DFT results

| crystal | symmetry | functional | remark | ΔHf [eV per atom] |
|---|---|---|---|---|
| monoclinic CuZn2La2 | C2/m | GGA-PBEsol | - | -0.25 |
| cubic Co4VTi | F-43m | r2SCAN-L | doubtful: it includes the strain energy of another functional's geometry | -0.14 |